Simulation summary

When triclinic HgRh(SO$_{4}$)$_{2}$ (space group No. 2) is calculated with DFT-r2SCAN, the electron effective mass is 4.30 m_0.
We ran DFT-r2SCAN on monoclinic TiPtCu$_{2}$ (space group No. 11) and found that its calculated band gap is 0.0 eV.
When tetragonal CaPd$_{2}$Ag (space group No. 123) is calculated with DFT-r2SCAN, the elastic stiffness C11 is 136 GPa, the elastic stiffness C12 is 70.1 GPa, the elastic stiffness C13 is 81.8 GPa, the elastic stiffness C33 is 136 GPa, the elastic stiffness C44 is 55.8 GPa and the elastic stiffness C66 is 47.7 GPa.
We ran DFT-r2SCAN on tetragonal CsRb$_{2}$PdF$_{5}$ (space group No. 127) and found that its size of the Rb NMR quadrupolar coupling C$_{Q}$ is 16.4 MHz and its highest NQR transition frequency for Rb is 8.42 MHz.